First-principles data

Ga2AlBP4 [P3m1]
functional: HSE06 hybrid DFT
computed band gap: 1.40 eV

strontium thioaluminate (SrAl2S4) [I422], +1.6% biaxial strain in the (110) plane, other dimensions held
functional: HSE06 hybrid DFT
lowest optical-branch frequency at the BZ center (negative for an imaginary mode): 58.22 cm-1

MgLu3O [Pm-3m]
functional: r2SCAN meta-GGA
λ: 0.405
conduction-electron mean free path at 300 K: 6.315 nm

In2AlGaTe4 [P1]
functional: DFT (PBEsol)
cell volume per atom: 29.5 Å³ per atom

AuInAg2 [P4/mmm]
functional: HSE06 hybrid DFT
formation enthalpy: -0.03 eV per atom

Ta3W2V [P4/mmm]
functional: LDA (VWN)
electronic DOS in a window of about ±0.2 eV centered on the Fermi energy: 1.067 states/eV per atom

cubic diamond (carbon)
functional: r2SCAN meta-GGA
a: 3.560 Å
ρ: 3.536 g cm⁻³
⟨dNN⟩: 1.542 Å
mean C–neighbor distance (4 nearest neighbors): 1.542 Å
measured: a = 3.567 Å (diamond, 298 K, recovered after high-pressure laser heating, powder XRD), density = 3.5152 g/cm³ (diamond, 298 K, natural, average of 35 diamonds)

La4NiPt3Zn2 [Cm]
functional: DFT (PBEsol)
bulk modulus K: 97 GPa

BaAu2SiTe3Se [P1], +1.6% uniaxial strain along [100]
functional: evGW0@r2SCAN
computed minimum direct band gap: 1.734 eV

Zn4NiAu [P4/mmm]
functional: r2SCAN-L
cell volume per atom: 14.0 Å³ per atom

MgCd3Zn2O6 [P3m1]
functional: PET-MAD-S 1.6 (machine-learned potential)
elastic modulus C44: 18.05 GPa
Poisson's ratio (Hill): 0.403
longitudinal sound speed in the polycrystalline material: 5.035 km s⁻¹
aggregate shear-wave velocity VS: 2.031 km s⁻¹
Debye characteristic temperature from elastic data: 284.7 K

brookite (titanium dioxide), +4.5% shear strain between [100] and [001]
functional: GFN1-xTB (tight binding)
computed minimum direct band gap: 2.120 eV
measured: unstrained TiO2 (brookite, Pbca): band gap = 3.2 eV (approximate)

LiZnAs [R-3m]
functional: LAK
remark: doubtful: it includes the strain energy of another functional's geometry
formation enthalpy: -0.46 eV per atom

LuMoO4Br [P-1], -1.6% uniaxial strain along [001]
functional: r2SCAN meta-GGA
computed band gap: 2.10 eV

VCrB4 [Pmmm]
functional: r2SCAN+SOC
computed band gap: 0.00 eV

Hg2Zn3SSe4 [R3m]
functional: r2SCAN meta-GGA
formation enthalpy: -0.59 eV per atom